Calculated properties

Formula	Symmetry	Case	observed	Functional	Result
double perovskite MgLa2PtO6(010) surface	-	5.6 Å film	-	DFT (PBEsol)	calculated VBM–CBM gap 0.37 eV
Hf2TiS4Se2	-	neutral antisite Se on the S sublattice (Se_S) (next to 2 Hf and 1 Ti) in a sheet, 27-atom cell	-	r2SCAN meta-GGA	ionisation energy 6.06 eV
WO3	P-42_1m	Te atom occupying a W lattice site (Te_W), 1 in 8	undoped WO3 (γ, monoclinic I): band gap = 2.6 eV (298 K)	DD-RSH-CAM	calculated widest band gap in the vicinity of the Fermi level 3.766 eV; calculated electronic gap between occupied and empty levels 3.766 eV
thortveitite-type Sc2Ge2O7	-	-	-	DD-r2SCANH	calculated widest band gap in the vicinity of the Fermi level 7.691 eV; calculated electronic gap between occupied and empty levels 7.691 eV